[harmonic transition-state theory on optB88-vdW//rev-vdW-DF2] CH3OH* → CH3O* + H* on Ru(0001) with 3.1 Me-amd per nm², 1.59 nm² cell, Me-amd: N,N'-dimethylacetamidinate (remark: the same calculation in rev-vdW-DF2 missed its lab check on clean surfaces' barriers): log10 of the forward rate coefficient in s⁻¹ at 200 °C = 4.6, log10 of the forward rate coefficient in s⁻¹ at 300 °C = 5.7, log10 of the forward rate coefficient in s⁻¹ at 400 °C = 6.4, log10(k_rev/s⁻¹) at 300 °C, per site at unit coverages = 4.4, base-10 logarithm of the reaction probability per incident gas molecule at 300 °C, if not blocked by the layer = -6.6